First-principles data

Q: What does OFR2 give for 4H hexagonal silver (uniaxial strain ∥ [112̄0]: +1%)?
A: The density of states within about 0.2 eV of the Fermi level is 0.271 states/eV per atom, the mean Fermi velocity is 13.79 10⁵ m/s, the energy relative to the unstrained cell is 0.095 meV/atom and the uniaxial stress, positive in tension is 0.488 GPa.

Task: estimate the LDA result for TiHfCN [#123].
Answer: density of states within about 0.2 eV of the Fermi level 0.279 states/eV per atom and mean Fermi velocity 6.952 10⁵ m/s

Task: estimate the GGA-PBEsol result for MgZrCo2 [Fm-3m] (+4.5% biaxial strain in the (110) plane, other dimensions held).
Answer: density of states within about 0.2 eV of the Fermi level 0.491 states/eV per atom, mean Fermi velocity 2.977 10⁵ m/s, energy relative to the unstrained cell 52.67 meV/atom and mean in-plane stress, positive in tension 12.08 GPa

Task: estimate the HSEsol result for Pd2NiIn4 [R-3m].
Answer: density of states within about 0.2 eV of the Fermi level 0.391 states/eV per atom

Task: estimate the HSE06 result for TaNi₅ [#216].
Answer: density of states within about 0.2 eV of the Fermi level 0.435 states/eV per atom

Q: What does WC give for CoAl₅ [#164]?
A: The density of states within about 0.2 eV of the Fermi level is 0.473 states/eV per atom, the spin polarisation near the Fermi level is -12.98 % and the largest spin moment on one atom is 0.502 μB.

Task: estimate the LDA result for NbAg₃ [#129] (uniaxial strain ∥ [001]: -0.5%).
Answer: density of states within about 0.2 eV of the Fermi level 0.425 states/eV per atom, energy relative to the unstrained cell 0.153 meV/atom and uniaxial stress, positive in tension -0.636 GPa

Q: What does LDA give for NbPt₅Pd₂ [#139]?
A: The density of states within about 0.2 eV of the Fermi level is 0.963 states/eV per atom.

Q: What does LAK give for NbSnPtS6 [P3m1] (at 4 GPa)?
A: The density of states within about 0.2 eV of the Fermi level is 0.254 states/eV per atom.

Task: estimate the MS1 result for VFeCoGa [#216].
Answer: density of states within about 0.2 eV of the Fermi level 0.494 states/eV per atom, mean Fermi velocity 2.108 10⁵ m/s, spin polarisation near the Fermi level 99.30 % and largest spin moment on one atom 0.812 μB

Q: What does SCAN+rVV10 give for FePt₂Ni [#10]?
A: The density of states within about 0.2 eV of the Fermi level is 0.611 states/eV per atom, the mean Fermi velocity is 4.746 10⁵ m/s, the spin polarisation near the Fermi level is -45.30 % and the largest spin moment on one atom is 3.238 μB.

Q: What does optB88-vdW give for Hf₃PN [#63]?
A: The density of states within about 0.2 eV of the Fermi level is 0.296 states/eV per atom.

Task: estimate the GGA-PBEsol result for YPd₆Sb [#123] (uniaxial strain ∥ [001]: -1.2%).
Answer: density of states within about 0.2 eV of the Fermi level 0.368 states/eV per atom, energy relative to the unstrained cell 0.990 meV/atom and uniaxial stress, positive in tension -1.513 GPa

Q: What does GGA-PBEsol give for RhAlCu₂ [#25] ((001) biaxial strain, ε = -3%)?
A: The density of states within about 0.2 eV of the Fermi level is 0.402 states/eV per atom, the energy relative to the unstrained cell is 21.98 meV/atom and the mean in-plane stress, positive in tension is -9.485 GPa.

Task: estimate the GGA-PBEsol result for K₂NbCl₂Br₄ [#12] (at a pressure of 1.5 GPa).
Answer: density of states within about 0.2 eV of the Fermi level 0.887 states/eV per atom

Q: What does r²SCAN give for Ni₃Ag₂Ga [#65]?
A: The density of states within about 0.2 eV of the Fermi level is 0.463 states/eV per atom.

Q: What does HSE06 give for Sc₂PbSb [#63]?
A: The density of states within about 0.2 eV of the Fermi level is 0.293 states/eV per atom, the shear modulus (Hill average) is 33.15 GPa, the Young's modulus (Hill average) is 85.77 GPa, the Poisson's ratio (Hill average) is 0.293, the longitudinal speed of sound in a polycrystal is 4.054 km/s and the transverse speed of sound in a polycrystal is 2.192 km/s.

Q: What does GGA-PBEsol give for Ti₅Au [#12]?
A: The density of states within about 0.2 eV of the Fermi level is 1.658 states/eV per atom.

Q: What does optB88-vdW give for Pd3Ag2Bi [Cmmm]?
A: The density of states within about 0.2 eV of the Fermi level is 0.419 states/eV per atom.

Task: estimate the AM05 result for MnNi₅Ga₄ [#123] (at a pressure of 5 GPa).
Answer: density of states within about 0.2 eV of the Fermi level 0.524 states/eV per atom, spin polarisation near the Fermi level -10.61 % and largest spin moment on one atom 3.423 μB

Q: What does optB88-vdW+SOC give for Mn2PtPdNi4 [Pmm2]?
A: The density of states within about 0.2 eV of the Fermi level is 0.956 states/eV per atom, the largest spin moment on one atom is 3.397 μB and the largest orbital moment on one atom, in size is 0.059 μB.

Task: estimate the MGGAC result for WIr [#65] (shear strain of +1.5% between the [001] and [100] directions).
Answer: density of states within about 0.2 eV of the Fermi level 0.709 states/eV per atom and mean Fermi velocity 4.053 10⁵ m/s

Q: What does AM05 give for Mg2Cd3AuCu2 [C222]?
A: The density of states within about 0.2 eV of the Fermi level is 0.240 states/eV per atom.

Task: estimate the r²SCAN result for Hf₄GaC₂Te [#187].
Answer: density of states within about 0.2 eV of the Fermi level 0.205 states/eV per atom